Simulation summary

Formula & Space group & Method & Remark & Result \\
\hline
orthorhombic AlW$_7$ & Cmmm & MACE-MPA-0 (machine-learned potential) & without LO-TO splitting & highest zone-center phonon frequency 301 cm-1 \\
cubic PtPdSi & F$\bar{4}$3m & r2SCAN & - & volume 15 Å³/atom \\